| formula | system | method | remark | E_mix (reference: Hf2ZrS6 and ZrSn2S6 sheets of the same type) [meV per atom] |
|---|---|---|---|---|
| HfZrSnS6 | 2D form | PET-MAD-S 1.6+D3(BJ) (machine-learned potential) | doubtful: the cell and its end members may not have kept one structure | 14.33 |